| formula | system | theory | remark | highest harmonic frequency of the guest (host atoms fixed) [1/cm] | 2nd highest guest harmonic frequency in the frozen-host approximation [1/cm] | harmonic vibrational frequency of the guest's 3rd highest mode with the glass atoms frozen [1/cm] | guest harm. vib. freq. (4th highest, glass fixed) [1/cm] | guest harm. vib. freq. (5th highest, glass fixed) [1/cm] | guest harm. vib. freq. (6th highest, glass fixed) [1/cm] |
|---|---|---|---|---|---|---|---|---|---|
| a-SiO<sub>2</sub> with a low mass density | one NH3 molecule, energetically preferred site in one glass model, centered 2.45 Å from the nearest atom of the unperturbed network, closest approach N–Si at 2.00 Å, guest at rest | r2SCAN+rVV10 | the glass is a bond-switching model | 3530 | 3520 | 3420 | 1630 | 1630 | 1310 |